First-principles data

## Cd2HgS2Te(11-20) [P3m1, no. 156], 6.4 Å thick
DFT (r2SCAN) results
surface energy: 0.3 J/m²

## Cs4HfZrBr12 [R-3m]
DFT (r2SCAN) results
remark: doubtful
hole mass (harmonic mean over directions): 1.268 m_e